{"compound": "CaMgAl", "space_group": "Pmmn", "method": "DFT (r2SCAN)", "bare plasma frequency ωpl [eV]": 4.12, "root mean square (RMS) electron velocity on the Fermi surface [×10⁵ m/s]": 6.43, "ρ0λ product [×10⁻¹⁶ Ω m²]": 20.5, "minimum plasma frequency [eV]": 1.57, "highest plasma frequency ωp in any direction [eV]": 5.70, "resistivity scaling figure of merit ρλ for the best axis [×10⁻¹⁶ Ω m²]": 12.4}
{"compound": "AuTe2I", "space_group": "Pmma", "method": "r2SCAN+rVV10", "bare plasma frequency ωpl [eV]": 0.96, "root mean square (RMS) electron velocity on the Fermi surface [×10⁵ m/s]": 3.74, "ρ0λ product [×10⁻¹⁶ Ω m²]": 229, "minimum plasma frequency [eV]": 0.58, "highest plasma frequency ωp in any direction [eV]": 1.35, "resistivity scaling figure of merit ρλ for the best axis [×10⁻¹⁶ Ω m²]": 138}